When the (001) surface of Al2Si2O7 [C2/c] (terminated by Al over 2 O) is calculated with r2SCAN meta-GGA, the outer atoms move out from slab middle (Al) is -0.65 Å.
We ran r²SCAN+rVV10 on the (100) surface of C6H8Ag2N4O6S [P-1] (terminated by H over O (out of HO), H (out of HO) and O) and found that its outer atoms move out from slab middle (H) is 0.58 Å.
When the (001) surface of BaY2CuO5 [Pnma] (ending in Ba over O) is calculated with r2SCAN meta-GGA, the outer atoms move out from slab middle (Ba) is -0.21 Å.
We ran r2SCAN meta-GGA on the (101) surface of AlMgCa6 [I4/mmm] (terminated by half a plane of Mg over Ca) and found that its outer atoms move out from slab middle (Mg) is -0.04 Å.
When the (0001) surface of Ga2Co2Ge [P-3m1] (terminated by Ga over Co) is calculated with r2SCAN meta-GGA, the outer atoms move out from slab middle (Ga) is -0.02 Å.
When the (101) surface of HfGeS [P4/nmm] (terminated by S over Ge) is calculated with r2SCAN meta-GGA, the outer atoms move out from slab middle (S) is -0.06 Å.
We ran r²SCAN+rVV10 on the (10-3) surface of Yb3CeS6 [P21/m] (terminated by S over 2 S) and found that its outer atoms move out from slab middle (S) is -0.08 Å.
When the (001) surface of Ni2V2O7 [P21/c] (ending in O (out of NiVO) over half a plane of O, NiV (out of NiVO) and O) is calculated with r²SCAN+U, the outer atoms move out from slab middle (O) is 0.07 Å.
We ran r²SCAN+rVV10 on the (001) surface of C6H3B3F9K3 [P-1] (terminated by F over F and B) and found that its outer atoms move out from slab middle (F) is -0.09 Å.
We ran r2SCAN meta-GGA on the (0001) surface of Al10Ba7 [R-3m] (terminated by Ba over Al) and found that its outer atoms move out from slab middle (Ba) is -0.10 Å.
When the (103) surface of Nb2La3N6 [I4/mmm] (terminated by La over 2 N) is calculated with r2SCAN meta-GGA, the outer atoms move out from slab middle (La) is -0.18 Å.
When the (101) surface of Ga2Te5 [I4/m] (terminated by Te over Ga) is calculated with r²SCAN+rVV10, the outer atoms move out from slab middle (Te) is 0.27 Å.
We ran r2SCAN meta-GGA on the (110) surface of Heusler ScCu2In [Fm-3m] (ending in ScCu2In over ScCu2In) and found that its outer atoms move out from slab middle (Sc) is 0.06 Å, its outer atoms move out from slab middle (Cu) is -0.09 Å and its outer atoms move out from slab middle (In) is 0.04 Å.
We ran r2SCAN meta-GGA on the (210) surface of tetragonal TiBaO3 [P4mm] (terminated by half a plane of BaO over TiO2) and found that its outer atoms move out from slab middle (Ba) is -0.03 Å and its outer atoms move out from slab middle (O) is 0.01 Å.
When the (110) surface of Ba2LiN [P42/nmc] (terminated by Ba over N) is calculated with r²SCAN+rVV10, the outer atoms move out from slab middle (Ba) is 0.17 Å.
We ran r2SCAN meta-GGA on the (100) surface of orthorhombic ScLaO3 [Pnma] (terminated by 2 O over LaO) and found that its outer atoms move out from slab middle (O) is -0.31 Å.